DFT-r2SCAN run on wurtzite GaN (P63mc), B on Ga's site next to O on N's site, charge +1 finished: mean Bader charge on 2 Ga atoms at 3.9 Å from the defect centre = 1.61 e, mean Bader charge on 2 N atoms at 4.2 Å from the defect centre = -1.61 e